Calculated properties

tetragonal MnLiCsTe<sub>2</sub> (space group #119) | HSE06 (remark: not the ground state) | a-axis lattice constant: 4.615 Å | unit-cell parameter c: 15.72 Å | calculated density: 4.463 g/cm3 | ⟨d<sub>NN</sub>⟩: 3.040 Å | shortest Cs nearest-neighbour distance: 4.025 Å | distance from Cs to its farthest first-shell neighbor: 4.025 Å
trigonal InGe<sub>2</sub>Te<sub>3</sub> (space group #164) | PET-MAD-S 1.6 (machine-learned potential) | min. optical phonon freq. at Γ (imag. as negative): -55.88 1/cm
cubic VHf<sub>3</sub>N (space group #221), lattice fixed to that of Hf<sub>3</sub>TiN | rSCAN | density of electronic states g(E) within roughly 0.2 eV on either side of the Fermi level: 0.709 states/eV per atom | maximum site-projected spin moment: 0.002 μ_B
tetragonal Sn<sub>8</sub>AuAgIr<sub>2</sub> (space group #139) | HISS | calculated bandgap energy: 0.00 eV